Within r2SCAN+D4, WS4 (C2) is found to have a density-of-states mass of the electrons of 1.61 mₑ, an electrons' least distance to the next band, among the states near their edge of 0.00 eV, an electron mass in the lightest direction of 0.30 mₑ, an electrons' distance to the next band at their edge of 0.00 eV, a density-of-states mass of the holes of 1.95 mₑ and a holes' least distance to the next band, among the states near their edge of 0.30 eV.

ellisite (Tl3AsS3) (R3m) was studied in r2SCAN meta-GGA, where its density-of-states mass of the electrons equals 0.48 mₑ, its electron mass in the lightest direction equals 0.44 mₑ, its electron mass in the heaviest direction equals 0.57 mₑ, its electrons' distance to the next band at their edge equals 0.93 eV, its density-of-states mass of the holes equals 1.14 mₑ and its hole mass in the lightest direction equals 0.75 mₑ.